Within rev-vdW-DF2, ZrP2O6H2 (space group P-3m1) (+1.6% biaxial strain parallel to (0001)) is found to have an electron effective mass m* of 0.92 m0. Within BEEF-vdW, HfMn2Ga5 (space group I4/mmm) (opposite spins on successive (110) layers) is found to have a density of states within about 0.4 eV of the Fermi energy of 0.540 states/eV per atom and a maximum spin magnetic moment on a single atom of 2.827 μB. Within r2SCAN+D3(BJ)+SOC, C28H10F8Se4 (space group P21/c) is found to have an E_form of -0.2 eV per atom. Au8Ag3 (space group C2/m) (-3% biaxial strain parallel to (001)) was studied in EAM (force field), where its strain-induced change in total energy equals 13.47 meV/atom and its half-trace of the in-plane stress tensor (compression negative) equals -4.387 GPa. Within LDA (VWN), PdZrF6 (space group R-3) (at a pressure of 6 GPa) is found to have a density of states within about 0.2 eV of the Fermi energy of 1.075 states/eV per atom. Within r²SCAN, FePt2Mn (space group Pmmm) (remark: not the ground state) is found to have a density of states within about 0.2 eV of the Fermi energy of 0.482 states/eV per atom, an average Fermi velocity of 5.382 10⁵ m/s, a spin polarization ratio near the Fermi energy of -51.32 %, a G_VRH of 84.58 GPa, an E_Hill of 221.8 GPa and a maximum spin magnetic moment on a single atom of 4.091 μB. Within r2SCAN-L, MnCr2GeS6 (space group R3) (R3 ordered phase, 100% dissimilar pairs) is found to have a density of states within about 0.4 eV of the Fermi energy of 0.325 states/eV per atom, a spin polarization ratio near the Fermi energy of 40.33 % and a maximum spin magnetic moment on a single atom of 4.232 μB. Within HSE06, PdNiSi (space group P4/nmm) is found to have a min. optical phonon freq. at Γ (imag. as negative) of 127.1 1/cm. Ta2VRu3 (space group P6_3/mmc) was studied in PBEsol, where its density of states within about 0.4 eV of the Fermi energy equals 1.064 states/eV per atom. Within HSE06+BSE, Ba2P2O7 (space group C2/m) is found to have a lowest direct exciton binding energy of 1.006 eV, a R(589 nm) of 7.048 % and a 589 nm refractive index of 1.723. Within rev-vdW-DF2, Mn2Ga2S5 (space group P-3m1) (opposite spins on successive (11-20) layers) is found to have a density of states within about 0.4 eV of the Fermi energy of 0.235 states/eV per atom, a maximum spin magnetic moment on a single atom of 4.121 μB and a ΔE vs. FM start of -15.40 meV per Mn atom. L12 Ni3Al (+2% biaxial strain parallel to (001)) was studied in PBEsol, where its mean atomic volume equals 11 Å3/atom. Within r²SCAN, HfSiO4 (space group F-43m) is found to have an a of 8.197 angstrom, a density ρ of 3.263 g/cm³, an average nearest-neighbor distance of 1.671 angstrom, a shortest Hf–neighbor distance in the first coordination shell of 1.931 angstrom and a largest Hf–ligand distance in the first coordination shell of 1.931 angstrom. When HfSiO4 (tetragonal, I41/amd) is measured, the density is 7 g/cm³ (298 K). Within r2SCAN+rVV10, La4PtCu2Pd (space group Pmm2) is found to have a mean atomic volume of 25 Å3/atom. Within LDA, C4H9NO4Se (space group Pc) (+1.6% biaxial strain in the (001) plane) is found to have a calculated smallest direct gap of 3.885 eV. Ga7N2P5 (space group I-4m2) (uniaxial strain ε = +1.5% along [001]) was studied in r²SCAN, where its mean transverse normal strain equals -0.448 %.